First-principles data

W3MoS8 in P-6m2
functional: r2SCAN+D4
density: 6.87 g cm⁻³
energy relative to the most stable decomposition products: 0 meV atom⁻¹

WC-type ruthenium monoboride, (213̄1) surface plane
functional: r²SCAN
surface energy: 3.0 J/m²